Computed values

Calculations on ZrSi2 in P6222 with r2SCAN+rVV10 yield a density of 4.94 g/cc, an E_compound − E_competing phases of 166 meV per atom, a cohesive energy of the solid of 5.72 eV/atom and a DOS(E_F) of 0.39 per eV per atom. Experiment gives ZrSi2 (orthorhombic, Cmcm) a density of 4880 kg/m³.

Calculations on CoVO4 in Pnma, orthorhombic with r2SCAN+U yield a density of 4.57 g/cc and an E_compound − E_competing phases of 29 meV per atom.

With r2SCAN, we obtain for Hf3CoIrCuInSb2 in Pm a density of 12.11 g/cc, an E_compound − E_competing phases of 271 meV per atom, a cohesive energy of the solid of 5.10 eV/atom and a DOS(E_F) of 0.42 per eV per atom.

Calculations on BPS4 in I-4, tetragonal with r2SCAN+rVV10 yield a density of 2.52 g/cc, an E_compound − E_competing phases of -18 meV per atom and a cohesive energy of the solid of 4.04 eV/atom. In the lab, BPS4 (α, orthorhombic, I222) shows a density of 1.98 g/cm³ (experimental, not X-ray).

With r2SCAN, we obtain for SiC in Pa-3, cubic a density of 3.34 g/cc, an E_compound − E_competing phases of 509 meV per atom and a cohesive energy of the solid of 5.93 eV/atom. As measured, SiC (hexagonal, P63mc) has a density of 3.21 g/cm³ (293 K). As measured, SiC (phase not stated) has a cohesive energy of 1230 kJ/mol (enthalpy of atomization).

Calculations on Mg2TiSn2Se8 in P212121, orthorhombic with r2SCAN yield a density of 4.83 g/cc, an E_compound − E_competing phases of 52 meV per atom and a cohesive energy of the solid of 3.58 eV/atom.

With r2SCAN+rVV10, we obtain for HfBi2 in Pnnm, orthorhombic a density of 12.48 g/cc, an E_compound − E_competing phases of 13 meV per atom, a cohesive energy of the solid of 4.12 eV/atom and a DOS(E_F) of 0.22 per eV per atom.

With r2SCAN, we obtain for SnV2O4 in P1 a density of 4.60 g/cc, an E_compound − E_competing phases of 145 meV per atom and a cohesive energy of the solid of 5.58 eV/atom.

Calculations on Sr3(BO3)2 in R-3c with r2SCAN yield a density of 4.26 g/cc, an E_compound − E_competing phases of -80 meV per atom and a cohesive energy of the solid of 6.24 eV/atom.

Calculations on UZr2C3 in Fddd, orthorhombic with r2SCAN yield a density of 9.14 g/cc, an E_compound − E_competing phases of 4 meV per atom, a cohesive energy of the solid of 7.38 eV/atom and a DOS(E_F) of 0.54 per eV per atom.

With r2SCAN, we obtain for TaCu2Si2 in P-3m1, trigonal a density of 8.10 g/cc, an E_compound − E_competing phases of 281 meV per atom, a cohesive energy of the solid of 5.04 eV/atom and a DOS(E_F) of 0.38 per eV per atom.

With r2SCAN+rVV10, we obtain for CsPd2Sb in Pmmn, orthorhombic a density of 6.74 g/cc, an E_compound − E_competing phases of 1 meV per atom, a cohesive energy of the solid of 3.58 eV/atom and a DOS(E_F) of 0.49 per eV per atom.

Calculations on Pb2Te3 in C2/c with r2SCAN+rVV10 yield a density of 7.74 g/cc, an E_compound − E_competing phases of 78 meV per atom and a cohesive energy of the solid of 3.03 eV/atom.

Calculations on Li2SnTeO6 in R3, rhombohedral with r2SCAN+rVV10 yield a density of 5.79 g/cc, an E_compound − E_competing phases of 13 meV per atom and a cohesive energy of the solid of 4.41 eV/atom.

Calculations on Mg2CdBeS4 in Pmn21, orthorhombic with r2SCAN+rVV10 yield a density of 3.00 g/cc, an E_compound − E_competing phases of 48 meV per atom and a cohesive energy of the solid of 3.95 eV/atom.

With r2SCAN+rVV10, we obtain for In23TcAs7Te24Se in Cm, monoclinic a density of 5.67 g/cc, an E_compound − E_competing phases of 59 meV per atom, a cohesive energy of the solid of 3.07 eV/atom and a DOS(E_F) of 0.00 per eV per atom.

With r2SCAN, we obtain for InTi4N5 in R-3m, rhombohedral a density of 5.67 g/cc, an E_compound − E_competing phases of 55 meV per atom, a cohesive energy of the solid of 6.05 eV/atom and a DOS(E_F) of 0.23 per eV per atom.

Calculations on Dy12Si12O41 in C2/m, monoclinic with r2SCAN yield a density of 5.73 g/cc.

With r2SCAN, we obtain for Re6C2N in Cmcm a density of 18.57 g/cc, an E_compound − E_competing phases of -3 meV per atom, a cohesive energy of the solid of 7.34 eV/atom and a DOS(E_F) of 0.24 per eV per atom.

With r2SCAN+rVV10, we obtain for half-Heusler MnPtBi a density of 11.88 g/cc, an E_compound − E_competing phases of 131 meV per atom, a cohesive energy of the solid of 4.42 eV/atom and a DOS(E_F) of 0.29 per eV per atom.

Calculations on GdB3O6 in R3, rhombohedral with r2SCAN yield a density of 5.76 g/cc, an E_compound − E_competing phases of 52 meV per atom and a cohesive energy of the solid of 6.86 eV/atom.

Calculations on Ra2InSb2F in P212121 with r2SCAN+rVV10 yield a density of 6.86 g/cc and a cohesive energy of the solid of 3.79 eV/atom.

Calculations on BaZnO2 in P3121 with r2SCAN yield a density of 5.80 g/cc, an E_compound − E_competing phases of -11 meV per atom and a cohesive energy of the solid of 4.56 eV/atom.

With r2SCAN, we obtain for NaCrTiO4 in P21/m a density of 3.71 g/cc, an E_compound − E_competing phases of 29 meV per atom and a cohesive energy of the solid of 5.67 eV/atom.

With r2SCAN, we obtain for BiSbO4 in Pnna, orthorhombic a density of 8.12 g/cc, an E_compound − E_competing phases of -70 meV per atom and a cohesive energy of the solid of 4.21 eV/atom.

Calculations on BaCd2ZnTe4 in I-42m, tetragonal with r2SCAN+rVV10 yield a density of 5.98 g/cc, a cohesive energy of the solid of 2.90 eV/atom and a DOS(E_F) of 0.007 per eV per atom.

Calculations on Tl2CdO2 in R-3m with r2SCAN yield a density of 9.57 g/cc, an E_compound − E_competing phases of 10 meV per atom and a cohesive energy of the solid of 3.07 eV/atom.

Calculations on CsSc3Zr4N8 in P3m1, trigonal with r2SCAN yield a density of 5.90 g/cc, an E_compound − E_competing phases of 38 meV per atom, a cohesive energy of the solid of 6.45 eV/atom and a DOS(E_F) of 0.08 per eV per atom.

With r2SCAN, we obtain for LuV21Te22Se17S3 in Cm, monoclinic a density of 5.86 g/cc, an E_compound − E_competing phases of 105 meV per atom, a cohesive energy of the solid of 3.90 eV/atom and a DOS(E_F) of 0.30 per eV per atom.

With r2SCAN, we obtain for Ba2ScIr2O2 in I4/mmm, tetragonal a density of 8.93 g/cc, an E_compound − E_competing phases of 249 meV per atom, a cohesive energy of the solid of 5.74 eV/atom and a DOS(E_F) of 0.53 per eV per atom.

With r2SCAN, we obtain for Sc6Hf6Ti4C11 in R-3m, rhombohedral a density of 7.14 g/cc, an E_compound − E_competing phases of 44 meV per atom, a cohesive energy of the solid of 6.92 eV/atom and a DOS(E_F) of 0.23 per eV per atom.

Calculations on Ba2ZnS3 in Pnma with r2SCAN yield a density of 4.50 g/cc and an E_compound − E_competing phases of -13 meV per atom. In experiments on it, the density is 4.5 g/cm³ (orthorhombic, experimental).